Within r2SCAN+rVV10, the reaction O-H* + Si3H8 → O-SiH2(SiH3)* + SiH4 (first ligand exchange) on a-SiO2 surface with an areal OH density of 4.1 × 10¹⁴ cm⁻² (cell area 1.45 nm²) (remark: one patch of a glass that a learned potential made) is found to have a product bond length r(Si–O) for the newly formed bond of 1.64 Å.
The reaction O-H* + Si2Cl6 → O-Si(SiCl3)Cl2* + HCl (first ligand exchange; SiCl3 = trichlorosilyl) on hydroxylated rutile SnO2(110) at terminal and bridging OH coverages of 4.7 and 4.7 per nm² (1.29 nm² supercell) was studied in r2SCAN+rVV10 (remark: sensitive to the slab's thickness), where its product-state bond length of the newly formed Si–O bond equals 1.58 Å.
Within r2SCAN+rVV10, the reaction O-H* + Si(NMe2)4 → O-Si(NMe2)3* + HNMe2 (first ligand exchange) on hydroxylated α-Al2O3 (0001) with a bridging OH density of 15.3 nm⁻² (cell area 1.37 nm²) is found to have a product bond length r(Si–O) for the newly formed bond of 1.63 Å.